crystal & symmetry & theory & result & experiment \\
\hline
Co$_2$AlRh$_3$S$_8$ & R3m, no. 160 & HSE06 & computed smallest direct gap 1.00 eV & - \\
BeSiN$_2$ & Pmc2$_1$, no. 26 & HSE06 & computed smallest direct gap 6.98 eV & - \\
Li3LaBi2Te2O12 & I41/acd & HSE06 & computed smallest direct gap 4.25 eV & - \\
Al$_2$O$_3$ & R3m, no. 160 & HSE06 & computed smallest direct gap 6.07 eV; D$_{calc}$ 3.76 g/cm³; energy above the lowest-energy combination of other phases 107 meV/atom & Al2O3 (phase not stated): density 3.99 g/cm³ (298 K, hexagonal); Al2O3 (α, R-3c): band gap 8.7 eV (single crystal) \\
NaLuMg$_6$S$_8$ & P$\bar{3}$m1, no. 164 & HSE06 & computed smallest direct gap 4.07 eV; D$_{calc}$ 2.76 g/cm³; energy above the lowest-energy combination of other phases 33 meV/atom & - \\
CuNi$_3$O$_4$ & I4/mcm, no. 140 & r²SCANh & computed smallest direct gap 2.10 eV; D$_{calc}$ 6.91 g/cm³; energy above the lowest-energy combination of other phases 33 meV/atom & - \\
PbGeTeSe & R3m & HSE06 & computed smallest direct gap 0.96 eV & - \\
GeOsSe & Pmn21 & r²SCAN+rVV10 & computed smallest direct gap 1.04 eV & - \\
AlRhO$_3$ & R3c, no. 161 & HSE06 & computed smallest direct gap 3.72 eV & - \\
2H-MoSe$_2$ & - & HSE06 & computed smallest direct gap 1.87 eV & smallest direct gap 1.42 eV (bulk) \\
Ca$_6$CeO$_8$ & Fm$\bar{3}$m, no. 225 & HSE06 & computed smallest direct gap 4.83 eV; computed energy gap including spin-orbit interaction 4.66 eV; D$_{calc}$ 3.72 g/cm³; energy above the lowest-energy combination of other phases 66 meV/atom & - \\
Li$_2$BiAuO$_4$ & I4/mcm, no. 140 & HSE06 & computed smallest direct gap 2.20 eV; computed energy gap including spin-orbit interaction 1.20 eV; D$_{calc}$ 8.92 g/cm³; energy above the lowest-energy combination of other phases 283 meV/atom & - \\